Computed values

| crystal | case | method | shortest chlorine-molybdenum distance [Å] | Bader-analysis charge state of the chlorine solute (negative = electrons gained) [e] | extra boundary-normal displacement of the grains compared with the clean boundary (positive = expansion) [Å] |
|---|---|---|---|---|---|
| Cl at the Σ9 (221)[1-10] symmetric tilt grain boundary in bcc Mo | substituting for Mo, 1.12 solute atoms per nm² | r²SCAN | 2.40 | -0.93 | -0.02 |